DFT results

With GGA-PBEsol, we obtain for a V_In× center in beta-tin-type InSb in I-4m2, #119 (32-atom cell, Sb-rich) an E_form of 0.64 eV. Calculations on a V_N× center in Ga₄P₃N in Amm2, #38 (32-atom cell, from the pure elements) with GGA-PBE (remark: doubtful: it includes the strain energy of another functional's geometry) yield an E_form of 2.18 eV. Calculations on a Se_Bi× center in LiBiSe₂ in R-3m, #166 (28-atom cell, from the pure elements) with PBE+D3(BJ) (remark: doubtful: it includes the strain energy of another functional's geometry) yield an E_form of 2.71 eV. With PET-OMat-S (machine-learned potential), we obtain for a V_Si× center in chalcopyrite BeSiAs₂ in I-42d, #122 (32-atom cell, from the pure elements) (remark: doubtful: the cell, or its vacuum, may be too small for this result) an E_form of 2.50 eV. Calculations on an In_Ga× center in InGaZnO₄ in R3m, #160 (28-atom cell, from the pure elements) with PET-OMat-S (machine-learned potential) yield an E_form of 1.21 eV. With PET-OMat-S (machine-learned potential), we obtain for a neutral W vacancy (site 1 of 2) in a sheet of W2MoS6 (27-atom cell, from the pure elements) an E_form of 6.08 eV. With PET-OMAD-S (machine-learned potential), we obtain for a neutral Au vacancy in RbAu3O2 in P-3m1 (36-atom cell, from the pure elements) an E_form of -0.43 eV. Calculations on a Cuᵢ× center in Si₂CGe in P3m1, #156 (32-atom cell, from the pure elements) with GGA-PBEsol yield an E_form of 1.67 eV. With PBE+D3, we obtain for a S_Te× center in Zn₂STe in R3m, #160 (28-atom cell, from the pure elements) (remark: doubtful: it includes the strain energy of another functional's geometry) an E_form of -0.94 eV. Calculations on a V_Al× center (site 3 of 6) in Al₃AsSb₂ in P3m1, #156 (48-atom cell, from the pure elements) with r²SCAN (remark: doubtful: it includes the strain energy of another functional's geometry) yield an E_form of 3.06 eV. With r²SCAN, we obtain for a V_H× center in KH₂N in P2₁/m, #11 (32-atom cell, from the pure elements) an E_form of 2.23 eV. With GGA-PBE, we obtain for a neutral Co-on-B antisite in YCo3B2 in P6/mmm (36-atom cell, from the pure elements) an E_form of 2.23 eV. Calculations on a V_W× center (next to 2 Ge and 8 Si) in W₃Ge₂Si₄ in Fmm2, #42 (27-atom cell, from the pure elements) with GGA-PBEsol (remark: doubtful: it includes the strain energy of another functional's geometry) yield an E_form of 3.01 eV. With SevenNet-l3i5 (machine-learned potential), we obtain for a V_O× center (next to 1 Sb and 2 Zn) in schafarzikite-type ZnSb₂O₄ (28-atom cell, from the pure elements) an E_form of 3.85 eV. With rev-vdW-DF2, we obtain for a Cuᵢ× center in SnGeSeTe in R3m, #160 (28-atom cell, from the pure elements) (remark: doubtful: it includes the strain energy of another functional's geometry) an E_form of 1.51 eV. Calculations on a Brᵢ× center in BeBr₂ in P3₁21, #152 (27-atom cell, Be-rich) with r²SCAN (remark: doubtful: it includes the strain energy of another functional's geometry) yield an E_form of 3.01 eV. With r²SCAN, we obtain for a V_Sn× center in half-Heusler MgCuSn (24-atom cell, from the pure elements) an E_form of 2.31 eV. Calculations on a Ti_Li× center in LiTi₃S₆ in P-3m1, #164 (40-atom cell, from the pure elements) with optB88-vdW (remark: doubtful: it includes the strain energy of another functional's geometry) yield an E_form of 0.51 eV. With PET-OMat-S (machine-learned potential), we obtain for a neutral Si vacancy (site 1 of 7) in Sn2Si7C in P1 (30-atom cell, from the pure elements) an E_form of 1.60 eV. Calculations on a V_Zr× center (next to 2 C and 4 N) in Zr₄CN₃ in C2/m, #12 (32-atom cell, from the pure elements) with GGA-PBEsol yield an E_form of 6.17 eV. Calculations on a V_O× center in NiO in R-3m, #166 (28-atom cell, Ni-rich) with GGA-PBEsol yield an E_form of 1.07 eV. Calculations on a V_N× center in Ge₃N₄ in I-43d, #220 (28-atom cell, Ge-rich) with SevenNet-0 (machine-learned potential) yield an E_form of 1.71 eV. Calculations on an In_Ga× center (site 2 of 2) in In₂GaP₃ in P3m1, #156 (36-atom cell, from the pure elements) with MACE-MPA-0 (machine-learned potential) yield an E_form of 0.20 eV. With PET-OMAD-S (machine-learned potential), we obtain for a V_Sn× center (site 1 of 2) in Sn₃GeSe₈ in C2/m, #12 (24-atom cell, from the pure elements) (remark: doubtful: it includes the strain energy of another functional's geometry) an E_form of 2.73 eV. With GGA-PBE, we obtain for a V_Ir× center (site 1 of 2) in TiIr₃O₈ in P2/m, #10 (24-atom cell, from the pure elements) (remark: doubtful) an E_form of 2.70 eV. Calculations on an Oᵢ× center in In₄Te₃ in R-3m, #166 (28-atom cell, In-rich) with r²SCAN (remark: doubtful) yield an E_form of -2.11 eV. With PBEsol+D3(BJ), we obtain for a Zn_Cd× center in CdZnSeTe in Cm, #8 (under +2.25% of biaxial strain in the (11-20) plane (on the ordered crystal's own axes), 32-atom cell, from the pure elements) an E_form of 0.23 eV. With GGA-PBEsol, we obtain for a Bᵢ× center in LiBC₅ in Amm2, #38 (28-atom cell, from the pure elements) (remark: doubtful: it includes the strain energy of another functional's geometry) an E_form of 3.74 eV. With r²SCAN, we obtain for a V_Ge× center (site 1 of 2) in GeSi₆ in Cm, #8 (42-atom cell, Si-rich) an E_form of 3.77 eV. Calculations on an In_Sb× center in In₄Sb₃P in P-43m, #215 (32-atom cell, from the pure elements) with DFT-LDA (remark: doubtful: it includes the strain energy of another functional's geometry) yield an E_form of 1.09 eV. Calculations on a Te_Ga× center in Ge₂SbGaTe₅ in P3m1, #156 (36-atom cell, from the pure elements) with rev-vdW-DF2 yield an E_form of 0.58 eV. Calculations on a V_Ge× center in chalcopyrite ZnGeP₂ (32-atom cell, from the pure elements) with r²SCAN yield an E_form of 4.55 eV.